Computed values

At the HSE12 level, a neutral Se vacancy in a sheet of ScSeCl (supercell size: 36 atoms) (remark: doubtful) shows an ionization energy of 4.71 eV.
At the HSE12s level, SmNi2Sb2 (P4/nmm) (remark: not the ground state) shows a near-Fermi-level density of states (DOS, window half-width ≈ 0.2 eV) of 0.363 states/eV per atom, a DOS spin polarization near EF of -7.07 % and a maximum spin magnetic moment on a single atom of 5.909 μ_B.
At the HSE06 level, Re at the Si position in SiO2 (P6322, No. 182) (25% Re doping) (remark: doubtful: the cell's symmetry or starting geometry may have kept it from a lower structure) shows a calculated energy gap between occupied and unoccupied states of 0.000 eV.
According to r²SCAN, a (11-20)-oriented surface of ScIn2N3 (P3m1, No. 156) (t_film = 5.2 Å) has a surface energy per unit area of 1.62 J/m².
At the PBEsol level, SrPd2As3P (Imm2, No. 44) shows a near-Fermi-level density of states (DOS, window half-width ≈ 0.4 eV) of 0.321 states/eV per atom, a modulus of rigidity (Hill average) of 18.30 GPa, an E_Hill of 51.17 GPa, a frequency of the highest optical mode at Γ in the computed cell of 394.0 cm⁻¹, a Poisson's ratio (Voigt–Reuss–Hill average) of 0.398 and a polycrystalline P-wave velocity of 4.219 km/s.
According to HSEsol, a (001)-oriented surface of BaSiSe3 (C2/m, No. 12) (t_film = 21.3 Å) has a calculated bandgap energy of 3.11 eV.
According to PBEsol, a (110)-oriented surface of ZrPd2In (P4/mmm, No. 123) (t_film = 9.6 Å) has a near-Fermi-level density of states (DOS, window half-width ≈ 0.2 eV) of 0.682 states/eV per atom.
At the r²SCAN level, a (001)-oriented surface of Ni4InSn6 (I-42m, No. 121) (t_film = 4.7 Å) shows an electron work function of 4.40 eV.